Computed values

Q: What does DD-RSH-CAM with spin-orbit coupling give for BeSiAs2 (Pmc21)?
A: The calculated excess of the smallest direct bandgap over the fundamental bandgap at the DD-RSH-CAM level is 0.31 eV.

Task: estimate the DD-RSH-CAM with spin-orbit coupling result for stibioclaudetite (SbAsO3) (P21/c).
Answer: calculated excess of the smallest direct bandgap over the fundamental bandgap at the DD-RSH-CAM level 0.10 eV